First-principles data

| Formula | Case | Theory | Remark | Result |
|---|---|---|---|---|
| hydroxylated m-HfO2(-111) (2.3 terminal OH/nm², 2.3 bridging OH/nm²) | reaction O-H* + HfCl4 → O-HfCl3* + HCl at a full inhibitor layer of (dimethylamino)trimethylsilane (bound by SiMe3(NMe2) + H* → SiC3H9* + C2H7N; 3.1 per nm²), less one molecule per cell,, 1.31 nm² cell | rev-vdW-DF2//r2SCAN+rVV10 | not checked against measurements; from a constrained structure, not a true saddle; the reference layer relaxed to a lower form | transition-state energy (relative to the separated reactants) -0.67 eV; activation barrier (from the adsorbed state) 1.30 eV; shift of the transition-state energy by the inhibitor (inhibited less uninhibited surface, each at its best site) 1.29 eV |
| bare platinum(111) | reaction C4H7O* + H2 → butanal + H* at a full inhibitor layer of butanal (bound by butanal → C4H7O* + ½ H2; 5.4 per nm²), 1.67 nm² cell | RPBE//r2SCAN+rVV10 | r2SCAN+rVV10 missed its lab check on layers' densities and losses; a barrierless path may exist; a higher saddle may lie on the way; an unconfirmed saddle | transition-state energy (relative to the separated reactants) 1.02 eV |
| bare molybdenum(110) | reaction InCp → In* + C5H5* (InCp = (cyclopentadienyl)indium) at a full inhibitor layer of (dimethylamino)trimethylsilane (bound by SiMe3(NMe2) → SiC5H14N* + ½ H2; 2.0 per nm²), less one molecule per cell,, 1.54 nm² cell | r2SCAN+rVV10 | not checked against measurements | transition-state energy (relative to the separated reactants) -2.06 eV; activation barrier (from the adsorbed state) 0.38 eV; shift of the transition-state energy by the inhibitor (inhibited less uninhibited surface, each at its best site) 0.53 eV; reaction energy (from the separated reactants to the adsorbed products) -2.99 eV |
| a-SiO2 slab with 4.1 surface OH per nm² | reaction O-H* + MoO2Cl2 → O-MoO2Cl* + HCl at a full inhibitor layer of (dimethylamino)dimethyl(3,3,3-trifluoropropyl)silane (bound by SiMe2(C2H4CF3)(NMe2) + H* → SiC5H10F3* + C2H7N; 2.1 per nm²), less one molecule per cell,, 1.45 nm² cell | optB88-vdW//r2SCAN+rVV10 | not checked against measurements; one patch of a glass that a learned potential made; the slab has a lower form | transition-state energy (relative to the separated reactants) 0.03 eV; activation barrier (from the adsorbed state) 0.89 eV; reaction energy (from the separated reactants to the adsorbed products) -0.24 eV; reaction energy (from the separated reactants to the separated products) -0.17 eV |
| NH2/OH/NH-terminated amorphous Si2N2O (1.7, 3.4 and 3.4 groups/nm², respectively) | reaction N-H* + Ru(EtCp)2 → N-Ru(EtCp)* + EtCpH (Ru(EtCp)2 = bis(ethylcyclopentadienyl)ruthenium) at a full inhibitor layer of (dimethylamino)trimethylsilane (bound by SiMe3(NMe2) + H* → SiC3H9* + C2H7N; 2.5 per nm²), less one molecule per cell,, 1.18 nm² cell | HSE06-D3(BJ)//r2SCAN+rVV10 | not checked against measurements; its edge-sharing tetrahedra may be unusually reactive; one patch of a glass that a learned potential made; the slab has a lower form | transition-state energy (relative to the separated reactants) 2.25 eV; activation barrier (from the adsorbed state) 3.06 eV; shift of the transition-state energy by the inhibitor (inhibited less uninhibited surface, each at its best site) 0.85 eV; reaction energy (from the separated reactants to the adsorbed products) 1.85 eV; reaction energy (from the separated reactants to the separated products) 2.54 eV |
| bare ruthenium(0001) | reaction [C12H28NSi]* + Ru(EtCp)2 → EtCp* + [C12H28NSi]Ru(EtCp)* (Ru(EtCp)2 = bis(ethylcyclopentadienyl)ruthenium) at a full inhibitor layer of (dimethylamino)dimethyl(octyl)silane (bound by SiMe2(nOct)(NMe2) → SiC12H28N* + ½ H2; 1.9 per nm²), 1.57 nm² cell | r2SCAN+rVV10 | not checked against measurements; from a constrained structure, not a true saddle | transition-state energy (relative to the separated reactants) 3.61 eV; activation barrier (from the adsorbed state) 4.55 eV |
| amorphous Al2O3 with 7.2 OH per nm² | reaction [C6H5N]H* + InCp → [C6H5N]In* + CpH (InCp = (cyclopentadienyl)indium) at a full inhibitor layer of aniline (bound by aniline + OH* → C6H6N* + H2O; 4.5 per nm²), less one molecule per cell,, 1.11 nm² cell | HSE06-D3(BJ)//r2SCAN+rVV10 | not checked against measurements; one patch of a glass that a learned potential made; the slab has a lower form | transition-state energy (relative to the separated reactants) 0.98 eV; activation barrier (from the adsorbed state) 1.47 eV; reaction energy (from the separated reactants to the adsorbed products) 0.27 eV; reaction energy (from the separated reactants to the separated products) 0.82 eV |
| bare W(110) | reaction [C7H5O2]* + MoCl5 → Cl* + [C7H5O2]MoCl4* at a full inhibitor layer of benzoic acid (bound by PhCOOH → C7H5O2* + ½ H2; 2.0 per nm²), 1.48 nm² cell | optB88-vdW//r2SCAN+rVV10 | not checked against measurements; from a constrained structure, not a true saddle | transition-state energy (relative to the separated reactants) -1.11 eV; activation barrier (from the adsorbed state) 0.52 eV |
| bare Rh(111) | reaction Ru(EtCp)2 → Ru(EtCp)* + EtCp* (Ru(EtCp)2 = bis(ethylcyclopentadienyl)ruthenium) at a full inhibitor layer of (dimethylamino)trimethylsilane (bound by SiMe3(NMe2) → SiC5H14N* + ½ H2; 2.0 per nm²), less one molecule per cell,, 0.99 nm² cell | rev-vdW-DF2//r2SCAN+rVV10 | not checked against measurements; from a constrained structure, not a true saddle; its electronic state is in doubt; r2SCAN+rVV10's magnetism here may be an artefact | transition-state energy (relative to the separated reactants) 0.22 eV; shift of the transition-state energy by the inhibitor (inhibited less uninhibited surface, each at its best site) 2.31 eV |
| bare copper(111) | reaction Ru(EtCp)2 → C14H17Ru* + H* (by C-H scission; Ru(EtCp)2 = bis(ethylcyclopentadienyl)ruthenium) at a full inhibitor layer of thiophene (bound by thiophene → C4H3S* + ½ H2; 4.7 per nm²), 1.48 nm² cell | rev-vdW-DF2//r2SCAN+rVV10 | not checked against measurements; a higher saddle may lie on the way; an unconfirmed saddle; the inhibitors move aside, over an unknown barrier | transition-state energy (relative to the separated reactants) 2.28 eV; activation barrier (from the adsorbed state) 2.94 eV; shift of the transition-state energy by the inhibitor (inhibited less uninhibited surface, each at its best site) 1.94 eV |
| bare cobalt(0001) | reaction [C4H9O3P]H* + MoCl5 → [C4H9O3P]MoCl4* + HCl at a full inhibitor layer of butylphosphonic acid (bound by BuPO3H2 → PC4H10O3* + ½ H2; 5.4 per nm²), 1.47 nm² cell | r2SCAN+rVV10 | not checked against measurements; from a constrained structure, not a true saddle | transition-state energy (relative to the separated reactants) 3.22 eV |
| clean TiN (100) facet | reaction [C7H8N]* + MoCl5 → Cl* + [C7H8N]MoCl4* at a full inhibitor layer of p-toluidine (bound by toluidine → C7H8N* + ½ H2; 5.6 per nm²), less one molecule per cell,, 1.78 nm² cell | optB88-vdW//r2SCAN+rVV10 | not checked against measurements; the top may be a constrained point on the way into the layer; the top of the way in, as none of the reaction's own was located | transition-state energy (relative to the separated reactants) 0.81 eV |
| (0001) surface of wurtzite CoO bearing 5.7 bridging OH groups per square nanometre, representing cobalt native oxide | reaction MoO2Cl2 → MoO2Cl* + Cl* at a full inhibitor layer of butanethiol (bound by BuSH + OH* → C4H9S* + H2O; 5.7 per nm²), less one molecule per cell,, 1.40 nm² cell | rev-vdW-DF2//r2SCAN+rVV10 | not checked against measurements; from a constrained structure, not a true saddle; the top may be a constrained point on the way into the layer; this method nearly closes the oxide's gap | transition-state energy (relative to the separated reactants) -0.09 eV; shift of the transition-state energy by the inhibitor (inhibited less uninhibited surface, each at its best site) 1.98 eV |
| bare W-terminated (0001) surface of WC | reaction Ru(tmm)(CO)3 → C7H5O3Ru* + H* (by C-H scission; Ru(tmm)(CO)3 = tricarbonyl(trimethylenemethane)ruthenium), 0.88 nm² cell | RPBE//r2SCAN+rVV10 | r2SCAN+rVV10 missed its lab check on barriers | transition-state energy (relative to the separated reactants) -2.50 eV |
| amorphous Si3N4 with 4.3×10¹⁴ cm⁻² NH2 and 4.3×10¹⁴ cm⁻² NH | reaction [C2H4S2]H* + Hf(NMe2)4 → [C2H4S2]Hf(NMe2)3* + HNMe2 (Hf(NMe2)4 = tetrakis(dimethylamido)hafnium) at a full inhibitor layer of 1,2-ethanedithiol (bound by ethanedithiol + NH2* → C2H5S2* + NH3; 3.4 per nm²), 1.16 nm² cell | HSE06-D3(BJ)//r2SCAN+rVV10 | not checked against measurements; its edge-sharing tetrahedra may be unusually reactive; one patch of a glass that a learned potential made; the reference layer relaxed to a lower form; the slab has a lower form; the top may be a constrained point on the way into the layer | transition-state energy (relative to the separated reactants) -0.64 eV; activation barrier (from the adsorbed state) 0.20 eV |
| OH/H-terminated Si(100)-(2×1) (one of each per dimer, all OH on the same side of the dimer row) | reaction Si-H* + MoCl5 → Si-MoCl4* + HCl, 1.18 nm² cell | rev-vdW-DF2//r2SCAN+rVV10 | r2SCAN+rVV10 missed its lab check on barriers; a lower path may exist | transition-state energy (relative to the separated reactants) -0.08 eV |
| model native oxide of W: a-WO3, 4.1 OH nm⁻² | reaction [C4H9O3P]H* + Hf(NMe2)4 → [C4H9O3P]Hf(NMe2)3* + HNMe2 (Hf(NMe2)4 = tetrakis(dimethylamido)hafnium) at a full inhibitor layer of butylphosphonic acid (bound by BuPO3H2 + OH* → PC4H10O3* + H2O; 1.4 per nm²), 1.46 nm² cell | optB88-vdW//r2SCAN+rVV10 | not checked against measurements; from a constrained structure, not a true saddle; may be too low, as electrons probably enter the slab's coarsely sampled conduction band; one patch of a glass that a learned potential made; the true top may be higher | transition-state energy (relative to the separated reactants) -1.74 eV |
| clean c-TaN(100), distorted | reaction [C5H14NSi]* + HfCl4 → Cl* + [C5H14NSi]HfCl3* at a full inhibitor layer of (dimethylamino)trimethylsilane (bound by SiMe3(NMe2) → SiC5H14N* + ½ H2; 1.9 per nm²), 1.54 nm² cell | optB88-vdW//r2SCAN+rVV10 | not checked against measurements; from a constrained structure, not a true saddle; its electronic state is in doubt; other bonds change too; the ideal slab's distortion is peculiar to this cell; the true top may be higher | transition-state energy (relative to the separated reactants) 1.50 eV; activation barrier (from the adsorbed state) 3.98 eV |
| Ru(0001) surface covered by disordered RuO2 with 3.8 OH/nm² (Ru native-oxide model) | reaction O-H* + Ru(tmm)(CO)3 → O-Ru(CO)3(tmm·H)* (Ru(tmm)(CO)3 = tricarbonyl(trimethylenemethane)ruthenium) at a full inhibitor layer of pyridine (bound by pyridine → pyridine*; 1.9 per nm²), 1.57 nm² cell | r2SCAN+rVV10 | not checked against measurements; one patch of a glass that a learned potential made; the reference layer relaxed to a lower form | transition-state energy (relative to the separated reactants) 0.43 eV; activation barrier (from the adsorbed state) 1.51 eV; shift of the transition-state energy by the inhibitor (inhibited less uninhibited surface, each at its best site) 0.52 eV; reaction energy (from the separated reactants to the adsorbed products) -0.81 eV |
| AlN(0001) surface (3/4 ML NH2 + 1/4 ML NH3 atop Al) bearing N-MoO2Br* formed from N-H* and MoO2Br2 with release of HBr | reaction MoO2Br* + H2 → MoHOBr(OH)*, 1.00 nm² cell | HSE06-D3(BJ)//r2SCAN+rVV10 | not checked against measurements; the polar slab has an unscreened field; the precursor's own reaction is doubtful; the reference surface relaxed to a lower form | transition-state energy (relative to the separated reactants) 1.42 eV; reaction energy (from the separated reactants to the adsorbed products) 0.63 eV |
| amorphous MoO3 with 4.1 OH per nm² (a model of molybdenum's native oxide) | reaction O-H* + Ru(tmm)(CO)3 → O-Ru(CO)3(tmm·H)* (Ru(tmm)(CO)3 = tricarbonyl(trimethylenemethane)ruthenium) at a full inhibitor layer of pyridine (bound by pyridine → C5H4N* + H*; 2.0 per nm²), 1.46 nm² cell | HSE06-D3(BJ)//r2SCAN+rVV10 | not checked against measurements; a structure isn't fully relaxed; from a constrained structure, not a true saddle; one patch of a glass that a learned potential made | transition-state energy (relative to the separated reactants) 0.35 eV; activation barrier (from the adsorbed state) 1.30 eV; shift of the transition-state energy by the inhibitor (inhibited less uninhibited surface, each at its best site) 0.36 eV |